- VMnFe4 in F-43m: SCAN (remark: doubtful) calculated band gap 0.0 eV
- In4Ag5Ni in C2/m, +2.4% (001) biaxial strain: HSE06 calculated band gap 0.0 eV